Simulation summary

* SiI₃CH₂CHCH₂* dissociation into CH₂CHCH₂* and SiI₃* on the Co/Si-terminated CoSi₂(110) surface: rev-vdW-DF2 d_TS(C-Si), breaking bond 2.59 Å, ν_imag of the transition state (magnitude, slab frozen) 297 cm⁻¹, net atomic Bader charges summed over the adsorbate in the transition state -1.34 e, zero-point energy correction to the forward activation energy -0.08 eV